| Compound | Space group | Case | Method | Remark | Result |
|---|---|---|---|---|---|
| Cd3SSeTe | #44 | (100) slab, film thickness 4.4 Å | DFT (PBEsol) | - | electron affinity 3.7 eV |
| PdFeTe2 | #164 | (11-20) slab, film thickness 8.0 Å | r²SCAN+rVV10 | doubtful: it includes the strain energy of another functional's geometry | surface energy σ 0.6 J m-2 |
| ordered Hg0.25Zn0.75S | #160 | neutral vacant Zn site (site 6 of 6), 48-atom simulation cell | r²SCAN+D3(BJ)-ATM | doubtful: the moment doesn't fit the electron count, so bands are partly filled on this k-mesh | total spin moment per cell 0.750 μB; largest local magnetic moment (spin contribution) 0.100 μB |
| BaSr2FeO5 | #71 | (010) slab, film thickness 11.7 Å | DFT (PBEsol) | - | mean density of states in a window of roughly ±0.2 eV centred on EF 0.172 states/eV per atom; spin polarization near EF -52.44 %; largest local magnetic moment (spin contribution) 3.413 μB |